Simulation summary

We ran transition-state theory on optB88-vdW//r2SCAN+rVV10 (no better than guessing on published processes) on the initial uptake of SiCl4 with no inhibitor on bare buckled-dimer Ge(100)-p(2×2) vs a-SiO$_2$ (4.1 OH/nm²) (p$_{precursor}$ = 10 Pa) (remark: r2SCAN+rVV10 missed its lab check on sticking probabilities; first steps on ideal surfaces, not a film's selectivity; one patch of a glass that a learned potential made; the limits are for a further step that takes 1 s or no time; the reference surface relaxed to a lower form; the slab has a lower form; this approach missed its lab check on selectivity; uptake on bare Ge may be too low) and found that its lower limit of log₁₀[r$_{uptake}$(bare Ge)/r$_{uptake}$(SiO$_2$)] at 400 °C is 3.9, its lower limit of log₁₀[r$_{uptake}$(bare Ge)/r$_{uptake}$(SiO$_2$)] at 500 °C is 2.0, its lower limit of log₁₀[r$_{uptake}$(bare Ge)/r$_{uptake}$(SiO$_2$)] at 600 °C is 0.5, its upper bound on log₁₀[r$_{uptake}$(bare Ge)/r$_{uptake}$(SiO$_2$)] at T = 400 °C is 5.1, its upper bound on log₁₀[r$_{uptake}$(bare Ge)/r$_{uptake}$(SiO$_2$)] at T = 500 °C is 4.7 and its upper bound on log₁₀[r$_{uptake}$(bare Ge)/r$_{uptake}$(SiO$_2$)] at T = 600 °C is 4.4.